compound, system, method, remark, reactant adsorption energy (negative if bound) [eV], net energy change from isolated reactants to isolated products [eV], net energy change from isolated reactants to isolated products at the most favorable site examined [eV], "ΔE (separated reactants → adsorbed products, before desorption) [eV]", gaseous product desorption energy [eV]
α-cristobalite SiO2(101) with 4.9 single silanols per nm², "reaction O-Zr(NMe2)2(OH)* + H2O → O-Zr(NMe2)(OH)2* + HNMe2 (co-reactant's ligand exchange; following O-H* + Zr(NMe2)4 → O-Zr(NMe2)3* + HNMe2 and then O-Zr(NMe2)3* + H2O → O-Zr(NMe2)2(OH)* + HNMe2; the grafted Zr is bonded to one O and one OH of the surface), 1.63 nm² cell", RPBE//r²SCAN+rVV10, not checked against measurements, -0.25, -0.77, -1.02, -0.82, 0.05